Calculated properties

1. LiVPtHg [F-43m, #216], on the lattice of LiVPtZn: HSE06 hybrid DFT mean distance to the nearest neighbour 2.584 Å, mean distance from the Hg site to its 8 nearest neighbours 2.584 Å
2. CsRbAu6Se4 [Cm, #8]: MS0 computed band gap 0.2 eV